DFT results

Q: What does EV93 give for Mg₂AsSbO₆ (R3̄)?
A: The hole effective mass (harmonic mean over directions) is 1.288 m_e.

Q: What does GGA-PBEsol give for YLuNi2Sb2 (P-4m2) (1 + 1 superlattice) (remark: doubtful: the gap is so narrow that the bands may be inverted)?
A: The hole effective mass (harmonic mean over directions) is 0.247 m_e.